DFT results

clean β-Ga2O3 (010) surface, ordered monolayer of the carboxylic acid C13H26O2 (R-COOH → RCOO* + H*, R = dodecyl, H* on a surface anion), molecular coverage 1.46 nm⁻², 1 per periodic cell by rev-vdW-DF2 (remark: this kind of calculation missed its lab check; such changes were mostly too negative) → work function shift relative to the uncoated surface, from the vacuum potential step in the absence of band bending -1.23 eV
clean RuAl(110), ordered monolayer of the phosphonic acid C11H25O3P (R-PO(OH)2 → RPO3H* + ½ H2, R = undecyl), molecular coverage 3.19 nm⁻², 2 per periodic cell by BEEF-vdW on rev-vdW-DF2 geometries (remark: this kind of calculation missed its lab check; r2SCAN+rVV10's magnetism here may be an artefact; such changes were mostly too negative) → Φ_coated − Φ_uncoated -1.39 eV
bare Ir(111), ordered monolayer of the carboxylic acid C7H5F9O2 (R-COOH → RCOO* + ½ H2, R = 1H,1H,2H,2H-perfluorohexyl), 2.24 molecules per nm², 1 per cell by optB88-vdW on rev-vdW-DF2 geometries (remark: this kind of calculation missed its lab check; such changes were mostly too negative; noisy by about 0.05 eV) → Φ_coated − Φ_uncoated -1.06 eV
pristine m-ZrO2(-111), ordered monolayer of the sulfonic acid C10H5F17O3S (R-SO3H → RSO3* + H*, R = 1H,1H,2H,2H-perfluorodecyl, H* on a surface anion), molecular coverage 2.25 nm⁻², 1 per periodic cell by optB88-vdW on rev-vdW-DF2 geometries (remark: this kind of calculation missed its lab check; such changes were mostly too negative) → work function shift relative to the uncoated surface, from the vacuum potential step in the absence of band bending -0.08 eV
Pt(111) (clean surface), ordered monolayer of the alkyne C14H26 (R-C≡CH → RCC* + ½ H2, R = dodecyl), molecular coverage 3.75 nm⁻², 1 per periodic cell by rev-vdW-DF2 (remark: this kind of calculation missed its lab check; such changes were mostly too negative) → Φ_coated − Φ_uncoated -2.36 eV
clean NiAl(110), ordered monolayer of the carboxylic acid C7H5F9O2 (R-COOH → RCOO* + ½ H2, R = 1H,1H,2H,2H-perfluorohexyl), molecular coverage 2.47 nm⁻², 2 per periodic cell by BEEF-vdW on rev-vdW-DF2 geometries (remark: this kind of calculation missed its lab check; such changes were mostly too negative) → Φ_coated − Φ_uncoated -0.86 eV
bare Rh(111), ordered monolayer of the carboxylic acid C8H8O2 (R-COOH → RCOO* + ½ H2, R = benzyl), 3.22 molecules per nm², 1 per cell by optB88-vdW on rev-vdW-DF2 geometries (remark: this kind of calculation missed its lab check; such changes were mostly too negative; noisy by about 0.05 eV) → Φ_coated − Φ_uncoated -1.16 eV
bare Ta(110), ordered monolayer of the phosphonic acid C8H19O3P (R-PO(OH)2 → RPO3* + H2, R = octyl), 4.35 molecules per nm², 1 per cell by optB88-vdW on rev-vdW-DF2 geometries (remark: this kind of calculation missed its lab check; such changes were mostly too negative; noisy by about 0.05 eV) → Φ_coated − Φ_uncoated -2.13 eV